Calculated properties

Formula  Space group  Method  Result
Ca4Pd7Au6  Im-3m  DFT-r2SCAN  Bader volume averaged over Ca sites 12.7 Å³; Bader volume averaged over Pd sites 19.1 Å³; Bader volume averaged over Au sites 23.2 Å³
RbK2Au3Sb2  R-3m  r2SCAN+rVV10  number of electrons in occupied 4p states per Rb atom 6.0; occupied Rb 4p band centre relative to the VBM -11.82 eV; number of electrons in occupied 3p states per K atom 6.0; occupied K 3p band centre relative to the VBM -14.42 eV; number of electrons in occupied 5d states per Au atom 9.8; occupied Au 5d band centre relative to the VBM -3.64 eV